Computed values

When the (11-20) surface plane of PbAs2O6 in P-31m (slab thickness = 7.5 Å) is calculated with RPBE, the calculated band gap is 2.93 eV.
We ran PW91+U on Ti on the Bi site (Ti_Bi) (site 1 of 2) in ordered BiGa0.5Al0.5O3 in R3 (site fraction 1/8) and found that its net spin moment of the cell is 1 μB and its largest spin moment on one atom is 0.929 μB.
We ran DFT (LDA) on NbVO4 in F222 and found that its density is 4.953 g/cm³, its mean distance to the nearest neighbour is 1.955 Å, its mean distance from Nb to its 6 nearest neighbours is 1.972 Å and its mean distance from V to its 6 nearest neighbours is 1.963 Å.
When Zn substituting for In in Ti2InN in P63/mmc (12.5% Zn) is calculated with DFT-PBEsol, the lattice constant a is 3.043 Å, the lattice constant c is 13.82 Å, the mean distance from the doped site to its 12 nearest neighbours is 2.976 Å and the change in volume per atom is -1.091 %.
When the (11-20) surface plane of TiSiC2 in P63mc (slab thickness = 8.1 Å) is calculated with PW91, the calculated band gap is 0.60 eV.
We ran DFT-PBEsol on the (100) surface plane of NbTaO5 in Pmn21 (slab thickness = 5.7 Å) and found that its calculated band gap is 2.14 eV.
When GaAsP2 in Cm is calculated with PBE+D3(BJ), the hole mass (harmonic mean over directions) is 0.268 m_e.
When a (111)-cut slab of NiSi2 (≈12 Å thick, Si → Ti substitution at the outermost Si sites) is calculated with DFT-PBE, the work function is 3.35 eV.
When Pt substituting for Co in MoCo2 in Fd-3m (1 in 16) is calculated with DFT-PBEsol, the density of states within about 0.4 eV of the Fermi level is 1.566 states/eV per atom, the spin polarisation near the Fermi level is -13.76 % and the largest spin moment on one atom is 0.507 μB.
When Si on the P site (Si_P) (site 1 of 2) in NbP in Imm2 (1-in-18 doping, with +0.75% equibiaxial strain parallel to (100)) is calculated with DFT (LDA) (remark: doubtful: it includes the strain energy of another functional's geometry), the substitution energy is 1.56 eV.
When a neutral Si antisite on the C site (Si_C) (site 2 of 3) in ordered Sn0.2Si0.8C in I-4m2 (supercell size: 50 atoms, reference: pure elements) is calculated with DFT-PBEsol, the formation energy is 3.09 eV.
We ran HSE03 on a sheet of BiSbSeTe2 in P2/m (3 layers) and found that its calculated smallest direct gap is 0.599 eV.
We ran DFT-PBEsol on a neutral As antisite on the In site (As_In) (site 3 of 4) in ordered In0.8Al0.2As in Cm (30-atom host supercell) and found that its largest spin moment on one atom is 0.000 μB.
When the (0001) surface plane of SnO2 in P3121 (slab thickness = 8.3 Å) is calculated with DFT-PBEsol, the mean distance to the nearest neighbour is 1.957 Å, the distance between the film's outermost nuclei is 6.128 Å and the shortest distance between two atoms is 1.923 Å.
We ran DFT-PBE on a neutral Al antisite on the Li site (Al_Li) in AlLiH4 in I41/a (supercell size: 60 atoms, reference: pure elements) (remark: doubtful: it includes the strain energy of another functional's geometry) and found that its formation energy is 3.23 eV.
We ran DFT-r2SCAN on the (100) surface plane of monoclinic Ga2O3 (slab thickness = 18.2 Å) and found that its ionization potential is 7.39 eV.